Relaxed structures from a DFT study of these cases:
- H2 adsorbed on a full inhibitor layer of acetic acid (bound by AcOH → C2H3O2* + H*; 3.2 per nm²) on bare C54-TiSi2(001)
- the reaction C2H3O2* + H2 → AcOH + H* at a full inhibitor layer of acetic acid (bound by AcOH → C2H3O2* + H*; 3.2 per nm²) on bare C54-TiSi2(001)

They can include metastable forms and reference structures, such as a clean host or a free molecule. Learned potentials proposed many of the starting structures, and made any amorphous part.

A slab (C10H22O10Si64Ti32), relaxed in r2SCAN+rVV10 with the first 48 atoms held:
138
Lattice="12.5473 0 0 -1.763 12.492 0 0 0 27.5" pbc="T T F"
Si 4.962 0.254 6
Ti 2.242 0.781 6
Si 12.07 1.307 6
Si 9.447 1.816 6
Ti 6.727 2.342 6
Si 4.008 2.869 6
Si 1.384 3.377 6
Ti 11.212 3.904 6
Si 8.493 4.43 6
Si 5.869 4.939 6
Ti 3.15 5.465 6
Si 0.43 5.992 6
Si 10.354 6.5 6
Ti 7.634 7.027 6
Si 4.915 7.553 6
Si 2.292 8.062 6
Ti -0.428 8.588 6
Si 9.4 9.115 6
Si 6.776 9.623 6
Ti 4.057 10.15 6
Si 1.338 10.676 6
Si -1.286 11.184 6
Ti 8.542 11.711 6
Si 5.822 12.238 6
Ti 0 0 8.127
Si 9.828 0.527 8.127
Si 7.204 1.035 8.127
Ti 4.485 1.562 8.127
Si 1.765 2.088 8.127
Si 11.689 2.596 8.127
Ti 8.97 3.123 8.127
Si 6.25 3.65 8.127
Si 3.627 4.158 8.127
Ti 0.907 4.684 8.127
Si 10.735 5.211 8.127
Si 8.112 5.719 8.127
Ti 5.392 6.246 8.127
Si 2.673 6.773 8.127
Si 0.049 7.281 8.127
Ti 9.877 7.808 8.127
Si 7.158 8.334 8.127
Si 4.534 8.842 8.127
Ti 1.815 9.369 8.127
Si -0.905 9.896 8.127
Si 9.019 10.404 8.127
Ti 6.299 10.931 8.127
Si 3.58 11.457 8.127
Si 0.956 11.965 8.127
Ti 10.766 1.554 10.246
Si 9.87 4.14 10.232
Si 8.926 6.752 10.247
Si 6.316 7.311 10.247
Ti 3.589 7.826 10.246
Si 5.403 9.916 10.237
Si 9.81 11.476 10.238
Si 7.201 12.007 10.246
Si 3.535 0.507 10.327
Si 0.95 0.997 10.337
Si 8.047 2.095 10.269
Si 5.45 2.616 10.256
Ti 2.695 3.116 10.276
Si -0.061 3.637 10.268
Ti 7.157 4.703 10.253
Si 4.426 5.274 10.312
Si 1.836 5.729 10.32
Ti 11.626 6.223 10.292
Si 0.84 8.358 10.306
Si 10.841 8.844 10.326
Si 2.808 10.394 10.273
Ti 0.031 10.912 10.319
Ti 6.284 0.035 10.354
Ti 8.069 9.345 10.354
Si 3.419 1.834 12.344
Si 10.388 2.886 12.296
Si 7.548 3.392 12.33
Si 10.846 7.477 12.337
Si 7.488 10.871 12.318
Si 11.206 0.267 12.387
Ti 4.925 3.95 12.378
Si 1.955 4.398 12.361
Si -0.608 4.869 12.428
Ti 9.349 5.402 12.361
Si 6.683 6.028 12.374
Si 4.323 6.799 12.422
Ti 5.928 8.678 12.427
Si 3.303 9.205 12.366
Si 0.914 9.706 12.418
Ti 10.079 10.13 12.446
Si 5.032 11.082 12.447
Si -0.786 12.027 12.378
Ti 8.605 0.862 12.534
Si 5.844 1.504 12.524
Ti 0.404 2.377 12.475
Ti 1.206 6.974 12.492
Ti 2.495 11.745 12.536
Si 8.493 7.844 12.551
H 11.745 1.399 13.52
O 2.162 1.571 13.5
H 9.673 2.185 13.512
H 8.319 4.221 13.508
O 3.261 4.624 13.514
H 6.123 4.931 13.522
O -0.452 7.734 13.504
H 10.877 5.348 13.628
O 4.258 11.701 13.9
C 1.942 0.151 13.966
C 3.397 6.058 13.972
C -0.193 9.162 13.958
O 11.157 9.805 13.992
O 2.141 6.574 14.095
O 1.393 12.041 14.082
C 6.416 0.596 14.189
O 7.798 0.664 14.244
H 0.633 3.287 14.348
O 8.505 8.289 14.341
H 0.069 2.77 14.485
O 6.32 8.706 14.46
C 7.439 8.596 15.002
H 0.274 0.708 15.241
C 1.242 0.213 15.302
H 5.081 5.584 15.252
C 4.101 6.057 15.305
H 1.316 8.401 15.29
C 0.457 9.069 15.314
H 4.707 0.9 15.456
C 5.789 1.022 15.491
H 4.226 7.09 15.63
H 0.791 10.06 15.619
H 6.035 2.069 15.676
H -0.686 11.689 15.655
H 1.881 0.746 16.011
H 3.476 5.525 16.028
H -0.277 8.688 16.03
H 6.198 0.415 16.303
C 7.613 8.827 16.464
H 8.332 9.636 16.607
H 8.04 7.935 16.925
H 6.664 9.082 16.926

A slab (C10H22O10Si64Ti32), relaxed in r2SCAN+rVV10 with the first 48 atoms held:
138
Lattice="12.5473 0 0 -1.763 12.492 0 0 0 27.5" pbc="T T F"
Si 4.962 0.254 6
Ti 2.242 0.781 6
Si 12.07 1.307 6
Si 9.447 1.816 6
Ti 6.727 2.342 6
Si 4.008 2.869 6
Si 1.384 3.377 6
Ti 11.212 3.904 6
Si 8.493 4.43 6
Si 5.869 4.939 6
Ti 3.15 5.465 6
Si 0.43 5.992 6
Si 10.354 6.5 6
Ti 7.634 7.027 6
Si 4.915 7.553 6
Si 2.292 8.062 6
Ti -0.428 8.588 6
Si 9.4 9.115 6
Si 6.776 9.623 6
Ti 4.057 10.15 6
Si 1.338 10.676 6
Si -1.286 11.184 6
Ti 8.542 11.711 6
Si 5.822 12.238 6
Ti 0 0 8.127
Si 9.828 0.527 8.127
Si 7.204 1.035 8.127
Ti 4.485 1.562 8.127
Si 1.765 2.088 8.127
Si 11.689 2.596 8.127
Ti 8.97 3.123 8.127
Si 6.25 3.65 8.127
Si 3.627 4.158 8.127
Ti 0.907 4.684 8.127
Si 10.735 5.211 8.127
Si 8.112 5.719 8.127
Ti 5.392 6.246 8.127
Si 2.673 6.773 8.127
Si 0.049 7.281 8.127
Ti 9.877 7.808 8.127
Si 7.158 8.334 8.127
Si 4.534 8.842 8.127
Ti 1.815 9.369 8.127
Si -0.905 9.896 8.127
Si 9.019 10.404 8.127
Ti 6.299 10.931 8.127
Si 3.58 11.457 8.127
Si 0.956 11.965 8.127
Ti 10.769 1.548 10.244
Si 9.875 4.133 10.232
Si 6.32 7.308 10.247
Ti 3.589 7.829 10.245
Si 5.404 9.918 10.237
Si 9.805 11.472 10.244
Si 7.201 12.005 10.246
Si 3.538 0.511 10.333
Si 0.949 0.987 10.302
Si 8.05 2.096 10.272
Si 5.448 2.62 10.259
Ti 2.695 3.128 10.27
Si -0.064 3.648 10.251
Ti 7.159 4.703 10.254
Si 4.427 5.277 10.314
Si 1.843 5.736 10.313
Ti 11.638 6.206 10.316
Si 8.937 6.744 10.251
Si 0.84 8.362 10.303
Si 10.84 8.838 10.329
Si 2.805 10.4 10.278
Ti 0.033 10.911 10.318
Ti 6.283 0.037 10.356
Ti 8.07 9.339 10.355
Si 3.402 1.856 12.346
Si 10.401 2.88 12.294
Si 7.545 3.392 12.33
Si 1.951 4.415 12.347
Si 10.857 7.474 12.349
Si 7.488 10.871 12.316
Si 11.22 0.289 12.398
Ti 0.43 2.323 12.364
Ti 4.926 3.955 12.382
Ti 9.37 5.391 12.369
Si 6.689 6.029 12.375
Si 4.322 6.801 12.418
Ti 5.93 8.679 12.425
Si 3.299 9.206 12.367
Si 0.911 9.712 12.421
Ti 10.073 10.124 12.447
Si 5.024 11.083 12.45
Si -0.795 12.039 12.372
Ti 8.609 0.858 12.534
Si 5.84 1.508 12.525
Si -0.588 4.795 12.496
Ti 1.222 6.998 12.485
Ti 2.478 11.759 12.546
Si 8.501 7.834 12.555
H 11.745 1.49 13.514
O 2.106 1.621 13.488
H 9.674 2.192 13.506
H 8.325 4.207 13.507
O 3.246 4.629 13.51
H 6.129 4.944 13.526
O -0.443 7.739 13.514
H 10.896 5.315 13.666
O 4.245 11.704 13.901
C 1.912 0.178 13.966
C 3.39 6.066 13.97
C -0.195 9.171 13.963
O 11.151 9.808 13.991
O 2.14 6.59 14.096
O 1.373 12.097 14.087
C 6.407 0.598 14.191
O 7.79 0.664 14.235
O 8.507 8.28 14.343
O 6.324 8.709 14.458
C 7.441 8.591 15.002
H 0.31 0.886 15.234
C 1.194 0.251 15.289
H 5.054 5.545 15.26
C 4.101 6.071 15.3
H 1.336 8.457 15.298
C 0.452 9.093 15.32
H 4.708 0.891 15.472
C 5.789 1.019 15.497
H 4.284 7.108 15.587
H 0.746 10.096 15.631
H -0.882 11.741 15.579
H 6.029 2.068 15.683
H 2.936 3.058 15.878
H 1.881 0.65 16.039
H 3.453 5.601 16.043
H -0.269 8.682 16.032
H 6.21 0.414 16.305
C 7.611 8.813 16.465
H 3.114 2.967 16.594
H 8.364 9.588 16.619
H 7.994 7.901 16.926
H 6.669 9.103 16.92

A slab (C10H20O10Si64Ti32), relaxed in r2SCAN+rVV10 with the first 48 atoms held:
136
Lattice="12.5473 0 0 -1.763 12.492 0 0 0 27.5" pbc="T T F"
Si 4.962 0.254 6
Ti 2.242 0.781 6
Si 12.07 1.307 6
Si 9.447 1.816 6
Ti 6.727 2.342 6
Si 4.008 2.869 6
Si 1.384 3.377 6
Ti 11.212 3.904 6
Si 8.493 4.43 6
Si 5.869 4.939 6
Ti 3.15 5.465 6
Si 0.43 5.992 6
Si 10.354 6.5 6
Ti 7.634 7.027 6
Si 4.915 7.553 6
Si 2.292 8.062 6
Ti -0.428 8.588 6
Si 9.4 9.115 6
Si 6.776 9.623 6
Ti 4.057 10.15 6
Si 1.338 10.676 6
Si -1.286 11.184 6
Ti 8.542 11.711 6
Si 5.822 12.238 6
Ti 0 0 8.127
Si 9.828 0.527 8.127
Si 7.204 1.035 8.127
Ti 4.485 1.562 8.127
Si 1.765 2.088 8.127
Si 11.689 2.596 8.127
Ti 8.97 3.123 8.127
Si 6.25 3.65 8.127
Si 3.627 4.158 8.127
Ti 0.907 4.684 8.127
Si 10.735 5.211 8.127
Si 8.112 5.719 8.127
Ti 5.392 6.246 8.127
Si 2.673 6.773 8.127
Si 0.049 7.281 8.127
Ti 9.877 7.808 8.127
Si 7.158 8.334 8.127
Si 4.534 8.842 8.127
Ti 1.815 9.369 8.127
Si -0.905 9.896 8.127
Si 9.019 10.404 8.127
Ti 6.299 10.931 8.127
Si 3.58 11.457 8.127
Si 0.956 11.965 8.127
Ti 10.769 1.548 10.244
Si 9.874 4.133 10.232
Si 6.32 7.309 10.247
Ti 3.589 7.829 10.247
Si 5.404 9.918 10.239
Si 9.805 11.472 10.245
Si 7.201 12.005 10.247
Si 3.539 0.511 10.332
Si 0.949 0.986 10.303
Si 8.05 2.096 10.272
Si 5.448 2.62 10.257
Ti 2.694 3.128 10.268
Si -0.065 3.648 10.25
Ti 7.159 4.703 10.254
Si 4.427 5.277 10.313
Si 1.842 5.737 10.313
Ti 11.638 6.206 10.316
Si 8.937 6.744 10.251
Si 0.84 8.361 10.303
Si 10.84 8.838 10.329
Si 2.806 10.399 10.278
Ti 0.033 10.912 10.319
Ti 6.283 0.036 10.356
Ti 8.07 9.339 10.355
Si 3.402 1.857 12.342
Si 10.4 2.88 12.294
Si 7.546 3.393 12.33
Si 1.948 4.414 12.344
Si 10.857 7.475 12.349
Si 7.488 10.871 12.318
Si 11.221 0.288 12.398
Ti 0.429 2.323 12.363
Ti 4.927 3.955 12.38
Ti 9.37 5.391 12.369
Si 6.688 6.028 12.374
Si 4.322 6.802 12.422
Ti 5.929 8.68 12.429
Si 3.299 9.207 12.369
Si 0.912 9.711 12.422
Ti 10.074 10.124 12.448
Si -0.794 12.039 12.375
Ti 8.609 0.858 12.534
Si 5.84 1.51 12.522
Si -0.59 4.795 12.496
Ti 1.222 6.997 12.486
Si 5.023 11.085 12.452
Ti 2.478 11.76 12.546
Si 8.5 7.833 12.553
H 11.745 1.49 13.513
O 2.107 1.622 13.483
H 9.675 2.193 13.507
H 8.324 4.207 13.508
O 3.245 4.628 13.503
H 6.129 4.94 13.526
O -0.443 7.739 13.514
H 10.896 5.315 13.666
O 4.243 11.709 13.903
C 1.915 0.183 13.967
C 3.389 6.06 13.971
C -0.194 9.172 13.964
O 11.152 9.809 13.993
O 2.139 6.585 14.097
O 1.377 12.102 14.088
C 6.405 0.604 14.189
O 7.787 0.669 14.236
O 8.508 8.273 14.346
O 6.325 8.704 14.46
C 7.442 8.578 15.005
H 0.303 0.878 15.228
C 1.204 0.269 15.292
H 5.064 5.555 15.251
C 4.093 6.046 15.304
H 1.334 8.453 15.298
C 0.454 9.093 15.32
H 4.701 0.918 15.461
C 5.784 1.033 15.492
H 4.237 7.078 15.629
H 0.752 10.094 15.629
H -0.842 11.758 15.612
H 6.037 2.08 15.676
H 1.885 0.706 16.027
H 3.458 5.527 16.026
H -0.269 8.686 16.033
H 6.193 0.426 16.304
C 7.592 8.756 16.477
H 8.605 9.065 16.722
H 6.857 9.469 16.843
H 7.403 7.792 16.958

A slab (C8H18O8Si64Ti32), relaxed in r2SCAN+rVV10 with the first 48 atoms held:
130
Lattice="12.5473 0 0 -1.763 12.492 0 0 0 27.5" pbc="T T F"
Si 4.962 0.254 6
Ti 2.242 0.781 6
Si 12.07 1.307 6
Si 9.447 1.816 6
Ti 6.727 2.342 6
Si 4.008 2.869 6
Si 1.384 3.377 6
Ti 11.212 3.904 6
Si 8.493 4.43 6
Si 5.869 4.939 6
Ti 3.15 5.465 6
Si 0.43 5.992 6
Si 10.354 6.5 6
Ti 7.634 7.027 6
Si 4.915 7.553 6
Si 2.292 8.062 6
Ti -0.428 8.588 6
Si 9.4 9.115 6
Si 6.776 9.623 6
Ti 4.057 10.15 6
Si 1.338 10.676 6
Si -1.286 11.184 6
Ti 8.542 11.711 6
Si 5.822 12.238 6
Ti 0 0 8.127
Si 9.828 0.527 8.127
Si 7.204 1.035 8.127
Ti 4.485 1.562 8.127
Si 1.765 2.088 8.127
Si 11.689 2.596 8.127
Ti 8.97 3.123 8.127
Si 6.25 3.65 8.127
Si 3.627 4.158 8.127
Ti 0.907 4.684 8.127
Si 10.735 5.211 8.127
Si 8.112 5.719 8.127
Ti 5.392 6.246 8.127
Si 2.673 6.773 8.127
Si 0.049 7.281 8.127
Ti 9.877 7.808 8.127
Si 7.158 8.334 8.127
Si 4.534 8.842 8.127
Ti 1.815 9.369 8.127
Si -0.905 9.896 8.127
Si 9.019 10.404 8.127
Ti 6.299 10.931 8.127
Si 3.58 11.457 8.127
Si 0.956 11.965 8.127
Ti 10.771 1.545 10.246
Si -0.065 3.644 10.25
Si 9.872 4.138 10.241
Si 8.956 6.731 10.239
Si 6.323 7.3 10.233
Si 5.396 9.929 10.227
Si 7.205 12.01 10.244
Si 3.539 0.499 10.328
Si 0.949 0.977 10.304
Si 8.052 2.098 10.275
Si 5.451 2.617 10.255
Ti 2.699 3.12 10.267
Ti 7.16 4.708 10.261
Si 4.433 5.275 10.316
Si 1.851 5.734 10.313
Ti 11.649 6.199 10.307
Ti 3.601 7.82 10.26
Si 0.839 8.36 10.304
Ti 8.058 9.361 10.306
Si 2.807 10.392 10.278
Ti 0.041 10.908 10.323
Si 9.802 11.456 10.269
Ti 6.282 0.036 10.356
Si 10.839 8.836 10.351
Si 3.399 1.839 12.336
Si 10.409 2.884 12.297
Si 7.543 3.395 12.335
Si 1.946 4.407 12.343
Si 10.901 7.435 12.348
Ti 5.952 8.672 12.317
Si 7.478 10.855 12.322
Si 11.204 0.297 12.411
Ti 0.43 2.313 12.36
Ti 4.92 3.945 12.378
Ti 9.365 5.42 12.383
Si 6.677 6.044 12.399
Si 3.329 9.197 12.382
Si 0.938 9.705 12.422
Si -0.831 12.011 12.385
Ti 8.613 0.861 12.538
Si 5.836 1.502 12.527
Si -0.59 4.79 12.495
Si 4.331 6.836 12.476
Ti 1.231 6.992 12.485
Si 8.528 7.929 12.45
Ti 9.983 10.064 12.525
Si 5.037 11.066 12.456
Ti 2.493 11.756 12.548
H 11.733 1.52 13.511
O 2.099 1.6 13.469
H 9.668 2.207 13.505
H 8.33 4.202 13.506
O 3.248 4.614 13.494
H 6.111 4.947 13.526
O -0.42 7.736 13.518
H 10.903 5.331 13.664
H 8.797 8.914 13.695
O 4.25 11.693 13.9
C 1.902 0.165 13.964
C 3.389 6.037 13.99
C -0.166 9.181 13.968
O -1.357 9.816 14.006
O 2.137 6.56 14.099
O 1.363 12.08 14.068
C 6.409 0.59 14.19
O 7.79 0.656 14.232
H 0.298 0.858 15.235
C 1.209 0.264 15.297
H 5.05 5.522 15.287
C 4.066 5.988 15.336
H 1.374 8.452 15.287
C 0.495 9.093 15.318
H 4.709 0.891 15.469
C 5.792 1.011 15.497
H 0.796 10.094 15.627
H -0.817 11.756 15.639
H 6.039 2.058 15.684
H 4.176 7.007 15.708
H 1.893 0.726 16.015
H 3.43 5.427 16.025
H -0.222 8.688 16.037
H 6.206 0.403 16.305

A slab (C10H20O10Si64Ti32), relaxed in r2SCAN+rVV10 with the first 48 atoms held:
136
Lattice="12.5473 0 0 -1.763 12.492 0 0 0 27.5" pbc="T T F"
Si 4.962 0.254 6
Ti 2.242 0.781 6
Si 12.07 1.307 6
Si 9.447 1.816 6
Ti 6.727 2.342 6
Si 4.008 2.869 6
Si 1.384 3.377 6
Ti 11.212 3.904 6
Si 8.493 4.43 6
Si 5.869 4.939 6
Ti 3.15 5.465 6
Si 0.43 5.992 6
Si 10.354 6.5 6
Ti 7.634 7.027 6
Si 4.915 7.553 6
Si 2.292 8.062 6
Ti -0.428 8.588 6
Si 9.4 9.115 6
Si 6.776 9.623 6
Ti 4.057 10.15 6
Si 1.338 10.676 6
Si -1.286 11.184 6
Ti 8.542 11.711 6
Si 5.822 12.238 6
Ti 0 0 8.127
Si 9.828 0.527 8.127
Si 7.204 1.035 8.127
Ti 4.485 1.562 8.127
Si 1.765 2.088 8.127
Si 11.689 2.596 8.127
Ti 8.97 3.123 8.127
Si 6.25 3.65 8.127
Si 3.627 4.158 8.127
Ti 0.907 4.684 8.127
Si 10.735 5.211 8.127
Si 8.112 5.719 8.127
Ti 5.392 6.246 8.127
Si 2.673 6.773 8.127
Si 0.049 7.281 8.127
Ti 9.877 7.808 8.127
Si 7.158 8.334 8.127
Si 4.534 8.842 8.127
Ti 1.815 9.369 8.127
Si -0.905 9.896 8.127
Si 9.019 10.404 8.127
Ti 6.299 10.931 8.127
Si 3.58 11.457 8.127
Si 0.956 11.965 8.127
Ti 10.769 1.548 10.244
Si -0.066 3.649 10.25
Si 9.873 4.134 10.232
Si 6.32 7.309 10.247
Ti 3.589 7.828 10.247
Si 5.404 9.918 10.238
Si 9.805 11.471 10.245
Si 7.201 12.006 10.246
Si 3.539 0.511 10.332
Si 0.948 0.986 10.303
Si 8.05 2.096 10.271
Si 5.449 2.62 10.257
Ti 2.694 3.127 10.268
Ti 7.159 4.703 10.254
Si 4.428 5.277 10.313
Si 1.842 5.737 10.313
Ti 11.637 6.206 10.317
Si 8.936 6.744 10.251
Si 0.84 8.361 10.304
Si 10.84 8.838 10.329
Si 2.805 10.399 10.278
Ti 0.033 10.912 10.319
Ti 6.283 0.036 10.356
Ti 8.07 9.339 10.355
Si 3.402 1.856 12.341
Si 10.398 2.881 12.294
Si 7.546 3.392 12.33
Si 1.948 4.414 12.343
Si 10.856 7.475 12.349
Si 7.488 10.872 12.317
Si 11.219 0.288 12.399
Ti 0.428 2.323 12.363
Ti 4.927 3.955 12.38
Ti 9.369 5.39 12.37
Si 6.689 6.029 12.374
Si 4.322 6.802 12.425
Ti 5.929 8.679 12.427
Si 3.3 9.206 12.37
Si 0.913 9.712 12.422
Ti 10.073 10.123 12.448
Si -0.795 12.039 12.376
Ti 8.608 0.859 12.534
Si 5.84 1.509 12.523
Si -0.59 4.794 12.496
Ti 1.221 6.996 12.486
Si 5.024 11.084 12.45
Ti 2.479 11.76 12.546
Si 8.501 7.834 12.556
H 11.745 1.488 13.513
O 2.106 1.622 13.482
H 9.674 2.191 13.507
H 8.324 4.208 13.508
O 3.245 4.625 13.502
H 6.129 4.941 13.524
O -0.444 7.74 13.515
H 10.895 5.315 13.666
O 4.244 11.707 13.902
C 1.915 0.184 13.967
C 3.389 6.057 13.972
C -0.194 9.172 13.964
O 11.153 9.811 13.993
O 2.139 6.582 14.098
O 1.376 12.103 14.088
C 6.406 0.602 14.19
O 7.788 0.667 14.237
O 8.507 8.282 14.344
O 6.323 8.708 14.46
C 7.441 8.592 15.004
H 0.294 0.865 15.226
C 1.205 0.272 15.294
H 5.064 5.548 15.251
C 4.093 6.038 15.306
H 1.331 8.448 15.298
C 0.454 9.093 15.32
H 4.703 0.913 15.464
C 5.786 1.028 15.494
H 4.236 7.068 15.635
H 0.758 10.093 15.627
H -0.823 11.76 15.624
H 6.04 2.074 15.681
H 1.882 0.727 16.022
H 3.457 5.514 16.025
H -0.27 8.692 16.035
H 6.195 0.418 16.304
C 7.612 8.816 16.466
H 8.351 9.605 16.616
H 8.014 7.912 16.927
H 6.667 9.091 16.925

A slab (C8H18O8Si64Ti32), relaxed in r2SCAN+rVV10 with the first 48 atoms held:
130
Lattice="12.5473 0 0 -1.763 12.492 0 0 0 27.5" pbc="T T F"
Si 4.962 0.254 6
Ti 2.242 0.781 6
Si 12.07 1.307 6
Si 9.447 1.816 6
Ti 6.727 2.342 6
Si 4.008 2.869 6
Si 1.384 3.377 6
Ti 11.212 3.904 6
Si 8.493 4.43 6
Si 5.869 4.939 6
Ti 3.15 5.465 6
Si 0.43 5.992 6
Si 10.354 6.5 6
Ti 7.634 7.027 6
Si 4.915 7.553 6
Si 2.292 8.062 6
Ti -0.428 8.588 6
Si 9.4 9.115 6
Si 6.776 9.623 6
Ti 4.057 10.15 6
Si 1.338 10.676 6
Si -1.286 11.184 6
Ti 8.542 11.711 6
Si 5.822 12.238 6
Ti 0 0 8.127
Si 9.828 0.527 8.127
Si 7.204 1.035 8.127
Ti 4.485 1.562 8.127
Si 1.765 2.088 8.127
Si 11.689 2.596 8.127
Ti 8.97 3.123 8.127
Si 6.25 3.65 8.127
Si 3.627 4.158 8.127
Ti 0.907 4.684 8.127
Si 10.735 5.211 8.127
Si 8.112 5.719 8.127
Ti 5.392 6.246 8.127
Si 2.673 6.773 8.127
Si 0.049 7.281 8.127
Ti 9.877 7.808 8.127
Si 7.158 8.334 8.127
Si 4.534 8.842 8.127
Ti 1.814 9.369 8.127
Si -0.905 9.896 8.127
Si 9.019 10.404 8.127
Ti 6.299 10.93 8.127
Si 3.58 11.457 8.127
Si 0.956 11.965 8.127
Si 5.42 2.63 10.248
Si 9.871 4.131 10.235
Ti 3.579 7.827 10.249
Si 5.388 9.92 10.234
Si 9.837 11.467 10.237
Si 3.573 0.527 10.254
Si 0.956 0.979 10.259
Ti 10.778 1.538 10.258
Si 8.052 2.101 10.275
Ti 2.682 3.121 10.306
Si -0.06 3.645 10.263
Ti 7.152 4.705 10.257
Si 4.391 5.278 10.323
Ti 11.621 6.215 10.308
Si 8.918 6.762 10.255
Si 6.301 7.316 10.25
Si 0.844 8.351 10.316
Si 10.846 8.851 10.323
Si 2.772 10.405 10.29
Ti 0.03 10.904 10.264
Si 7.231 11.997 10.26
Ti 6.277 0.036 10.364
Si 1.825 5.715 10.359
Ti 8.072 9.357 10.386
Si 3.273 1.706 12.311
Si 10.397 2.871 12.308
Si 7.534 3.393 12.328
Si 10.835 7.483 12.346
Si 7.502 10.863 12.335
Si -0.355 12.253 12.337
Si 11.32 0.262 12.405
Ti 0.425 2.267 12.387
Ti 4.881 3.938 12.393
Ti 9.35 5.4 12.36
Si 6.675 6.034 12.383
Si 4.319 6.784 12.414
Ti 5.893 8.692 12.432
Si 3.235 9.194 12.361
Ti 8.57 0.838 12.537
Si 5.806 1.536 12.493
Si -0.6 4.864 12.476
Ti 1.171 6.954 12.513
Si 0.817 9.835 12.488
Ti 10.295 10.247 12.465
Si 4.947 11.084 12.455
Ti 2.401 11.776 12.456
Si 1.878 4.266 12.557
Si 8.482 7.87 12.583
H 9.667 2.164 13.513
H 8.315 4.205 13.508
H 6.1 4.937 13.521
O -0.474 7.737 13.531
H 11.807 1.341 13.612
O 3.264 4.609 13.573
H 10.873 5.35 13.649
H 1.402 3.117 13.72
O 4.067 11.74 13.863
C 3.403 6.055 13.975
C -0.255 9.16 14
O 2.152 6.584 14.09
O 11.067 9.752 14.111
C 6.29 0.636 14.164
O 7.67 0.645 14.212
O 8.469 8.267 14.365
O 6.286 8.706 14.467
C 7.399 8.572 15.018
H 5.092 5.616 15.263
C 4.113 6.091 15.306
H 1.398 8.57 15.26
C 0.444 9.089 15.332
H 4.578 1.004 15.415
C 5.667 1.056 15.468
H 4.24 7.134 15.6
H 5.957 2.085 15.687
H 0.611 10.107 15.688
H 3.489 5.581 16.044
H -0.204 8.566 16.041
H 6.024 0.409 16.273
C 7.561 8.78 16.484
H 8.219 9.637 16.64
H 8.056 7.914 16.925
H 6.6 8.959 16.955
